DFT results

With r2SCAN+rVV10, we obtain for TaMnSe5 (space group P21/m) (+1.5% uniaxial strain along [010]) (remark: not the ground state) a total magnetic moment per atom of 0.55 Bohr magnetons per atom.

With LDA, we obtain for a sheet of AlSe (aluminum monoselenide) (+2% equibiaxial in-plane strain) a lowest optical phonon frequency at Γ (imaginary shown as negative) of 59.48 cm^-1.

Calculations on TiPt2Al (space group P4/mmm) (-1% biaxial strain in the (001) plane) with HSE06 (remark: without LO-TO splitting) yield a highest-frequency Γ mode without LO–TO splitting of 372 cm^-1.

Calculations on CaLi (space group Pm-3m) with LDA yield an atomic volume of 28.8 Å³/atom.

Calculations on In2AlNAs2 (space group Imm2) with PBEsol (remark: without LO-TO splitting) yield a highest-frequency Γ mode without LO–TO splitting of 423 cm^-1.

With r2SCAN, we obtain for monoclinic Ag2Cu4In3PdSn2 (space group Pm, no. 6) (uniaxial strain ∥ [001]: +2%) a unit-cell parameter a of 7.569 Å, a lattice constant b of 4.330 Å, a unit-cell edge length c of 14.56 Å, a ρ of 8.199 g/cc, an average nearest-neighbor distance of 2.599 Å and a shortest Sn nearest-neighbour distance of 2.545 Å.

With HSE06, we obtain for monoclinic CLaRe2Si2Y (space group Cm, no. 8) (fixed LaYFe2CSi2 cell) a calculated energy band gap of 0.00 eV.

With r2SCAN, we obtain for monoclinic C3Ca2HgN6 (space group C2/m, no. 12) a hole conductivity effective mass (directional harmonic mean) of 0.923 m0.

With PBEsol+DMFT, we obtain for monoclinic GaVO4 (gallium vanadate) (space group P2/c, no. 13) (fixed GaTaO4 cell) a maximum long-time d-shell magnetic moment in the paramagnetic phase of 0.051 μB and a largest instantaneous d-shell magnetic moment of 1.453 μB.

With OFR2, we obtain for rhombohedral CuInO6Sn2 (space group R3, no. 146) (uniaxial strain ∥ [11-20]: +2%) (remark: doubtful: the average over energy may be far from the value at the Fermi level itself, and can even change the other way) a DOS within ~0.2 eV of EF of 0.674 states/eV per atom.

With r2SCAN, we obtain for tetragonal Ag5Al4Mg (space group P4/mmm, no. 123) (remark: doubtful: it relaxed to a cell whose proportions differ from the given one's by over 8%; without LO-TO splitting) a highest-frequency Γ mode without LO–TO splitting of 265 cm^-1.

Calculations on tetragonal LiS2Sm (space group P4/mmm, no. 123) with HSE06 (remark: doubtful: it includes the strain energy of another functional's geometry) yield an E − E(R-3m ordering) of -217.6 meV per atom.

Calculations on monoclinic S2Se3 (space group Cc, no. 9) with rev-vdW-DF2 yield a unit-cell parameter a of 8.867 Å, a lattice constant b of 13.10 Å, a unit-cell edge length c of 6.021 Å, a ρ of 3.171 g/cc, an average nearest-neighbor distance of 2.204 Å and a lattice angle β of the conventional cell of 115.6 deg.

Calculations on SrMgLi2Ga2 (space group P-3m1) with PET-OMat-S (machine-learned potential) yield an elastic stiffness c44 of 19.56 GPa, an isotropic Poisson ratio (VRH) of 0.205, a polycrystalline longitudinal elastic wave velocity vl of 4.302 km/s, a polycrystalline shear wave velocity of 2.620 km/s and a Debye temperature ΘD from the average sound velocity of 304.4 K.

Calculations on In2Ga3Al2P7 (space group R3m) (-0.75% uniaxial strain along [1-100]) with r2SCAN yield a unit-cell edge length c of 67.99 Å, a ρ of 3.873 g/cc, an average nearest-neighbor distance of 2.381 Å, a shortest Ga nearest-neighbour distance of 2.349 Å, a longest Ga bond length in the first coordination shell of 2.400 Å and a mean transverse strain ε_trans of 0.181 %.

Calculations on Cd4MnS4Se (space group I-4) (spins alternating (001) planes) with N12 yield a total magnetic moment per atom of 0.00 Bohr magnetons per atom.

With LDA, we obtain for monoclinic BiMgN4SbZn (space group Pc, no. 7) (+2% (001) biaxial strain) a calculated energy band gap of 0.98 eV.

With MACE-MPA-0 (machine-learned potential), we obtain for tetragonal AlMnPd6 (space group P4/mmm, no. 123) a lowest optical phonon frequency at Γ (imaginary shown as negative) of 43.10 cm^-1.

With HSE06, we obtain for cubic Be3MgSe4 (space group P-43m, no. 215) a calculated energy band gap of 3.63 eV.

Calculations on trigonal Co2Ga2Sn (space group P-3m1, no. 164) with PBEsol (remark: without LO-TO splitting) yield a highest-frequency Γ mode without LO–TO splitting of 275 cm^-1.

Calculations on tetragonal Al5NbPt2 (space group I4/mmm, no. 139) with r2SCAN yield an E_f of -0.69 eV/atom.

Calculations on ZnGaAlS4 (space group I-4) (at 0.5 GPa) with LDA yield an atomic volume of 19.6 Å³/atom.

Calculations on monoclinic Al4Ir3Ti (space group P2/m, no. 10) with PBEsol (remark: doubtful: it relaxed to a cell whose proportions differ from the given one's by over 8%) yield an E_f of -0.74 eV/atom.

Calculations on tetragonal Ag4MgPd4 (space group I4/mmm, no. 139) with PET-OMat-S (machine-learned potential) (remark: without LO-TO splitting) yield a highest-frequency Γ mode without LO–TO splitting of 230 cm^-1.